{"compound": "CsLaSTe", "space_group": "R3m", "system": "-3.6% biaxial strain in the (0001) plane, other dimensions held", "method": "DFT (PBEsol)", "strain energy E_s [meV/atom]": 25.74, "direction-averaged in-plane stress σ_ip (positive for tension) [GPa]": -3.235}
{"compound": "CeRu2CP", "space_group": "Cmcm", "system": "+2.25% biaxial strain in the (001) plane, other dimensions held", "method": "PET-OMat-S (machine-learned potential)", "strain energy E_s [meV/atom]": 19.26, "direction-averaged in-plane stress σ_ip (positive for tension) [GPa]": 8.621}
{"compound": "AlWO4", "space_group": "C2/m, no. 12", "system": "ε_biax = +1% in the (100) plane", "method": "DFT (PBEsol)", "strain energy E_s [meV/atom]": 2.309, "direction-averaged in-plane stress σ_ip (positive for tension) [GPa]": 3.900}
{"compound": "FeMnS2", "space_group": "P-4m2, no. 115", "system": "ε_biax = -1% in the (001) plane", "method": "DFT-LDA", "remark": "not the ground state; doubtful", "strain energy E_s [meV/atom]": 0.930, "direction-averaged in-plane stress σ_ip (positive for tension) [GPa]": -1.249}
{"compound": "wurtzite cadmium(II) telluride", "system": "ε_biax = -1.6% in the (10-10) plane", "method": "MACE-MPA-0+D3(BJ) (machine-learned potential)", "strain energy E_s [meV/atom]": 2.681, "direction-averaged in-plane stress σ_ip (positive for tension) [GPa]": -0.752}
{"compound": "GaSb3S3Te3", "space_group": "Pm, no. 6", "system": "[010] axis strained by -1.5%, remaining dimensions unchanged", "method": "r2SCAN+D3(BJ)", "strain energy E_s [meV/atom]": 2.060, "uniaxial stress σ (positive in tension) [GPa]": -1.554}
{"compound": "PtCo2", "space_group": "Cmcm, no. 63", "system": "[100] axis strained by -3.6%, remaining dimensions unchanged", "method": "DFT-LDA", "strain energy E_s [meV/atom]": 21.20, "uniaxial stress σ (positive in tension) [GPa]": -16.82}
{"compound": "Ce2AgAuSi2", "space_group": "P3m1", "system": "-3% uniaxial strain along [1-100]", "method": "PET-OMat-S (machine-learned potential)", "remark": "doubtful", "strain energy E_s [meV/atom]": 7.097, "uniaxial stress σ (positive in tension) [GPa]": -3.456}
{"compound": "RhSn2", "space_group": "Cmce", "system": "+2% uniaxial strain along [100]", "method": "HSE12", "strain energy E_s [meV/atom]": 3.654, "uniaxial stress σ (positive in tension) [GPa]": 3.093}
{"compound": "Ga2Mg2S5", "space_group": "P-3m1, no. 164", "system": "ε_biax = +2% in the (0001) plane", "method": "PET-OMat-S+D3(BJ) (machine-learned potential)", "strain energy E_s [meV/atom]": 6.784, "direction-averaged in-plane stress σ_ip (positive for tension) [GPa]": 2.659}
{"compound": "Co6NiTa2V2", "space_group": "P3m1", "system": "-3% biaxial strain in the (0001) plane", "method": "MACE-MPA-0 (machine-learned potential)", "strain energy E_s [meV/atom]": 31.91, "direction-averaged in-plane stress σ_ip (positive for tension) [GPa]": -13.78}
{"compound": "keatite (SiO2)", "space_group": "P43212", "system": "-0.75% uniaxial strain along [001]", "method": "DFT (PBEsol)", "strain energy E_s [meV/atom]": 0.096, "uniaxial stress σ (positive in tension) [GPa]": -0.103}
{"compound": "IrLa2O5", "space_group": "I4/m, no. 87", "system": "+1.6% biaxial strain in (100), no Poisson relaxation", "method": "MACE-MPA-0 (machine-learned potential)", "strain energy E_s [meV/atom]": 6.183, "direction-averaged in-plane stress σ_ip (positive for tension) [GPa]": 3.968}
{"compound": "scheelite-type barium tungsten oxide", "space_group": "I41/a, no. 88", "system": "[001] axis strained by -3.6%, remaining dimensions unchanged", "method": "DFT (PBEsol)", "strain energy E_s [meV/atom]": 6.913, "uniaxial stress σ (positive in tension) [GPa]": -3.202}
{"compound": "WZ indium monoarsenide", "system": "+1.6% biaxial strain in (10-10), no Poisson relaxation", "method": "r2SCAN meta-GGA", "strain energy E_s [meV/atom]": 5.723, "direction-averaged in-plane stress σ_ip (positive for tension) [GPa]": 1.966}
{"compound": "Ru2Cr", "space_group": "C2/m, no. 12", "system": "ε_biax = -2.4% in the (001) plane", "method": "PET-OMat-S (machine-learned potential)", "strain energy E_s [meV/atom]": 24.80, "direction-averaged in-plane stress σ_ip (positive for tension) [GPa]": -13.31}